Computed values

- Rb5Ca2Y2TaO10 [C2/m]: r2SCAN+U ΔSCF, scaled to measurement estimated position of the lowest-energy 4f–5d absorption of trivalent cerium 2.28 eV
- Ti3Rh2AgAu [Cmmm], (100) surface: r2SCAN meta-GGA specific surface energy 0.93 J/m2
- ordered HfGe0.5Si1.5 [Amm2]: r2SCAN meta-GGA volume per atom 16.6 Å³ per atom
- Ca2Ru2O7 [Fd-3m], (110) surface plane: r2SCAN meta-GGA specific surface energy 1.32 J/m2
- Sc3Mn4Fe14In4Sn14 [Cmmm]: r2SCAN meta-GGA magnetization M 0.00 μB/atom
- Sr3Ca2As2Te2 [R-3m]: r2SCAN+rVV10 bulk modulus 39 GPa
- CsPd2As2 [I4/mmm], (001) surface: r2SCAN meta-GGA work function Φ 0.92 eV
- Li2ZnSnTe4 [I-4], H_i center: r2SCAN+rVV10 (remark: may include the filling of a band) binding energy of an extra hydrogen atom to the host lattice -1.28 eV
- Rh3GaAs2 [P21/m]: r2SCAN+rVV10 volume per atom 15.3 Å³ per atom
- BaCa2H5F [P-62m], (11-20) surface: r2SCAN meta-GGA specific surface energy 0.54 J/m2
- KAgSe [P4/nmm]: r2SCAN+rVV10 G-modulus 15 GPa, tensile modulus 40 GPa
- Li3SrAlO4 [P-1]: HSE06 hybrid DFT computed bandgap energy 6.34 eV
- Fe5Al6 [Immm]: r2SCAN meta-GGA density ρ 5.02 g cm⁻³, decomposition energy ΔE_d (compound minus competing phases) 48 meV/atom, cohesive energy 4.28 eV per atom, DOS at the Fermi level 0.40 per eV per atom
- orthorhombic distrontium silicate: PET-MAD corrected by r2SCAN, by classical dynamics (remark: an upper limit) log10 of the O tracer diffusion coefficient (or its upper bound) at 1200 K with 2% O vacancies, from MD with a DFT-corrected potential -8.35 cm²/s, log O-ion conductivity (or upper bound) at 1200 K with 2% O vacancies -2.98 log₁₀ of S/cm
- ZnGaF5 [C2/c]: HSEsol volume per atom 11.8 Å³ per atom
- Ca4Ni4CrO3(PO4)(P2O7)3 [P1]: r2SCANh r2SCANh band gap 2.27 eV
- In2O(NH)(OH)Cl [P2_1]: HSE06+D3 volume per atom 12.5 Å³ per atom
- BaGa8 [I4/mmm]: r2SCAN meta-GGA density ρ 5.91 g cm⁻³, decomposition energy ΔE_d (compound minus competing phases) 211 meV/atom, cohesive energy 2.82 eV per atom, DOS at the Fermi level 0.34 per eV per atom
- NiCo2Te6 [C2/m]: r2SCAN meta-GGA bulk modulus 72 GPa
- Y8ThC2N4F6 [Cm]: r2SCAN meta-GGA bulk modulus 132 GPa
- YSc3C3 [R3c], (32-51) surface: r2SCAN meta-GGA (remark: may be polar) specific surface energy 1.77 J/m2
- Tm2RhGe2 [C2/m]: r2SCAN meta-GGA enthalpy of formation -1.04 eV per atom
- Mg3Ag8Be [Amm2], (031) surface plane: learned potential, on a structure that it relaxed and DFT didn't MLIP adsorption energy of Cl (MLIP-relaxed structure, no DFT relaxation) -1.84 eV, OH adsorption energy from a machine learning potential (structure relaxed with that potential, not DFT) -1.78 eV, Cl adsorption energy minus OH adsorption energy from a machine-learned potential (geometry optimised with that potential, not DFT) -0.06 eV
- CsScAl4CTe2Se4 [I-4m2]: r2SCAN meta-GGA magnetization M 0.00 μB/atom
- LuV6S8 [P2/c]: r2SCAN meta-GGA largest local moment 2.18 μ_B, saturation magnetic polarisation J_s 0.01 T, energy of the lowest non-ferromagnetic order relative to the ferromagnetic state -161 meV per magnetic atom
- BaMg3GeN4 [I4/m]: r2SCAN meta-GGA volume per atom 13.6 Å³ per atom
- Mg5Tl2In12Si5As4P20 [I-42m]: G0W0@r2SCAN (with r2SCAN's spin-orbit coupling added) computed lowest direct energy gap at the G0W0 level including spin–orbit interaction 1.19 eV, computed ΔE_g (direct minus fundamental, SOC-corrected G0W0) 0.00 eV
- KNbTe2 [P6_3/mmc], elements: metals: r2SCAN+rVV10 energy cost of the most favourable interchange of two atoms of different species 4.25 eV
- KSnP [P6_3mc], (10-11) surface plane: r2SCAN meta-GGA (remark: may be polar) specific surface energy 0.57 J/m2
- BaCeO(O2)2 [Pmmm]: HSE06 hybrid DFT computed smallest valence-to-conduction band separation at the same k-point 2.42 eV, computed band gap with SOC 2.30 eV
- ordered HfTe0.5Se1.5 [C2/m]: the study of doping limits (r2SCAN+rVV10, against HSE06's band edges) p-type doping limit above the VBM -0.18 eV, n-type doping limit below the conduction band minimum -1.00 eV
- La6Ce3N10 [C2/m]: r2SCAN meta-GGA density ρ 6.57 g cm⁻³, cohesive energy 5.90 eV per atom